Simulation summary

MgAgZn2 (Cmmm); HSE06; mean density of states in a window of roughly ±0.2 eV centred on EF 0.262 states/eV per atom; avg. Fermi velocity vF 11.31 10⁵ m/s
B2 MnPd (Pm-3m, #221), +1.2% biaxial strain in the (001) plane; r2SCAN (remark: not the ground state); mean density of states in a window of roughly ±0.2 eV centred on EF 0.399 states/eV per atom; spin polarization ratio near the Fermi energy -34.36 %; maximum atom-resolved spin moment 4.226 Bohr magnetons; average of the two in-plane principal stresses (tension taken as positive) -1.419 GPa [measured: unstrained MnPd (CuAuI type, P4/mmm): ordered moment 4.4 μB (for Mn, 298 K, neutron diffraction)]
Ba3Ca (Pm-3m, #221), on the lattice of Ba3Sr; HSE06; mean density of states in a window of roughly ±0.2 eV centred on EF 1.144 states/eV per atom; avg. Fermi velocity vF 2.782 10⁵ m/s
ZrPtSSe3 (P3m1); rVV10; mean density of states in a window of roughly ±0.2 eV centred on EF 0.123 states/eV per atom
Ba2RuZnO6 (Fm-3m, #225); LDA (remark: not the ground state); mean density of states in a window of roughly ±0.2 eV centred on EF 0.599 states/eV per atom; spin polarization ratio near the Fermi energy 64.42 %; maximum atom-resolved spin moment 1.058 Bohr magnetons
CaAg2Ga3 (P6/mmm); PBEsol; mean density of states in a window of roughly ±0.2 eV centred on EF 0.270 states/eV per atom; direction-averaged ωp 6.283 eV; ab-plane unscreened plasma frequency 6.204 eV; Drude plasma energy ħω_p along the c axis 6.439 eV; mean ρ0 × λ over crystal directions 12.98 10⁻¹⁶ Ω m²; (ρλ)_ab 13.30 10⁻¹⁶ Ω m²
LaYCo (Immm), at 2 GPa; PBEsol (remark: doubtful: the average over energy may be far from the value at the Fermi level itself, and can even change the other way); mean density of states in a window of roughly ±0.2 eV centred on EF 0.918 states/eV per atom
AuMg5 (P-62m); PBEsol; mean density of states in a window of roughly ±0.2 eV centred on EF 0.276 states/eV per atom; G_VRH 31.72 GPa; Young's modulus E in the Hill approximation 79.40 GPa; elastic constant C11 89.43 GPa; elastic constant C12 33.68 GPa; elastic constant C13 31.55 GPa
Sr2Mg2SiGe (P4mm, #99), -2.25% uniaxial strain along [110]; WC; mean density of states in a window of roughly ±0.2 eV centred on EF 0.109 states/eV per atom
GdSnN (P4/nmm, #129), at 1 GPa; HSE06; mean density of states in a window of roughly ±0.2 eV centred on EF 0.369 states/eV per atom; spin polarization ratio near the Fermi energy 37.21 %; maximum atom-resolved spin moment 6.927 Bohr magnetons
MoVC2 (P6_3/mmc, #194); EV93; mean density of states in a window of roughly ±0.2 eV centred on EF 0.755 states/eV per atom
SrAgP (P-6m2); PBEsol; mean density of states in a window of roughly ±0.2 eV centred on EF 0.202 states/eV per atom; avg. Fermi velocity vF 3.586 10⁵ m/s; G_VRH 35.63 GPa; Young's modulus E in the Hill approximation 90.16 GPa; elastic constant C11 140.8 GPa; elastic constant C12 59.89 GPa